a Σ17(223) grain boundary in Cu with S for its roomy atom by PET-MAD (a learned potential) -> segregation energy per point defect 0.0576 eV, grain boundary energy per unit area 0.748 J/m2, GB excess volume 0.778 angstrom